compound; symmetry; system; functional; remark; result
Co7Ti4Ge6; Im-3m; -; r2SCAN; -; density of states within about 0.4 eV of the Fermi level 0.734 states/eV per atom
ordered Rb0.2K0.8F; -; (110)-oriented slab, film thickness ~11 Å, {321}-oriented with respect to the parent cubic axes, Tl in place of the outermost K; HSE06; -; calculated band gap 5.91 eV
PtCoGe2; P21/m; point defect Au_Co, site fraction 1/8; r2SCAN; -; "lattice constant a 5.404 Å; lattice constant b 3.616 Å; lattice constant c 6.105 Å; mean distance from the doped site to its 8 nearest neighbours 2.649 Å; change in volume per atom 2.172 %"
PdCeSb; P63/mmc; (11-20)-oriented surface, t_film = 4.6 Å; PBEsol; -; work function 3.87 eV
Ni2CeGe2; I4/mmm; (100)-oriented surface, t_film = 4.1 Å; PBEsol+SOC; -; "density of states within about 0.2 eV of the Fermi level 2.096 states/eV per atom; largest spin moment on one atom 0.508 μB; largest orbital moment on one atom, in size 0.408 μB"
MnSbSe2Br; Pnma; (010)-oriented surface, t_film = 7.9 Å; r²SCAN+rVV10; "not the ground state; doubtful: it includes the strain energy of another functional's geometry"; surface energy 0.47 J/m²
W (tungsten); -; point defect La_W, site fraction 1/32; BEEF-vdW; -; density of states within about 0.4 eV of the Fermi level 0.491 states/eV per atom
Cu2Ag4Au2Al; Cm; -; PBEsol; -; volume 15.4 Å³ per atom
TiNb7; I4/mmm; -; r2SCAN; -; volume 17.9 Å³ per atom
VNbN2; Imm2; (100)-oriented surface, t_film = 8.5 Å; PBEsol; doubtful; largest spin moment on one atom 1.101 μB
Al5GaCo6; Cmmm; -; PBEsol; -; calculated band gap 0.00 eV
HfTi3C2As2; P3m1; -; PBEsol; -; formation energy -0.98 eV per atom
Zn3CrZr4; P4/mmm; (110)-oriented surface, t_film = 9.3 Å; HISS; -; "density of states within about 0.2 eV of the Fermi level 0.355 states/eV per atom; spin polarisation near the Fermi level -24.68 %; largest spin moment on one atom 3.620 μB"
TaTlFr2O4; Imm2; point defect V_O^{0} (5-fold site), calculated in a cell of 32 atoms; r²SCAN0; doubtful; calculated widest gap near the Fermi level 3.028 eV
Cu3Co2Hf3; P31m; point defect Rh_Co, site fraction 1/6; r2SCAN; -; density of states within about 0.4 eV of the Fermi level 0.696 states/eV per atom
SnGaMn; -; (001)-oriented slab, ~12 Å thick, outermost Sn replaced by In; PBEsol+DMFT; -; "largest lasting moment of a d shell in the paramagnet 2.661 μB; largest instantaneous moment of a d shell 3.045 μB"
Nb3Ir4Zn; P4/mmm; (110) surface, 6.1 Å film; HSE12; -; work function 4.69 eV
Al2B4N3P3; C222; point defect V_N^{0} (next to 2 B), calculated in a cell of 48 atoms; HSE06; -; "calculated widest gap near the Fermi level 1.035 eV; calculated gap between filled and empty levels 0.042 eV; net spin moment of the cell 0.998 μB; largest spin moment on one atom 0.100 μB"
Bi2Sc2Sr2S; I4/mmm; (100)-oriented surface, t_film = 12.2 Å; PET-MAD-S 1.6 (machine-learned potential); -; surface energy 0.73 J/m²
CuLaO3; P21/c; -; HSE06; -; "calculated widest gap near the Fermi level 2.750 eV; calculated gap between filled and empty levels 2.750 eV"
Mo2NbTaS8; Pmm2; point defect V_Mo^{0} (site 1 of 2), calculated in a cell of 24 atoms; rev-vdW-DF2; -; density of states within about 0.4 eV of the Fermi level 0.712 states/eV per atom
AuCo2Sc4; -; (0001)-oriented slab, around 14 Å in thickness, indices relative to the ordered structure's axes; PBEsol; -; "lattice constant a 4.457 Å; mean distance to the nearest neighbour 2.664 Å; height between the outermost atoms 12.70 Å"
Mo2TaB2; P4/mbm; (100)-oriented surface, t_film = 12.1 Å; r2SCAN; -; density of states within about 0.2 eV of the Fermi level 0.451 states/eV per atom
CoCeSb2; P4/nmm; (100)-oriented surface, t_film = 8.6 Å; PBEsol; doubtful; "mean distance to the nearest neighbour 2.519 Å; distance between the film's outermost nuclei 7.288 Å; shortest distance between two atoms 2.265 Å"